DFT results

HfZrO$_{4}$ (HZO) (Pc), $\mathrm{W_{Hf}}$–$\mathrm{La_{Zr}}$, polar orthorhombic phase, Hf and Zr in alternate (001) planes, charge -3, spin 1, about C1 symmetry, nucleus: W with 6 O at 2.07 to 2.29 Å and 1 Zr at 2.85 Å, part of the defect and with the most spin by DD-PBE0 on HSE06 geometries (remark: transition-metal guests' couplings missed their lab check; much of the isotropic part may be the PAW potential's error; the PAW potential made test molecules' isotropic parts too large; the orbital term is left out, and may be large; the isotropic part lacks core polarization) -> isotropic ¹⁸³W hyperfine coupling a -161 MHz
monoclinic hafnium oxide (P2$_{1}$/c), $\mathrm{W_{Hf}}$–$\mathrm{La_{Hf}}$, charge 0, spin 1/2, about C1 symmetry, nucleus: W with 7 O at 1.92 to 2.23 Å, part of the defect and with the most spin by DD-PBE0 on HSE06 geometries (remark: transition-metal guests' couplings missed their lab check; much of the isotropic part may be the PAW potential's error; the PAW potential made test molecules' isotropic parts too large; the orbital term is left out, and may be large; the isotropic part lacks core polarization) -> isotropic ¹⁸³W hyperfine coupling a -197 MHz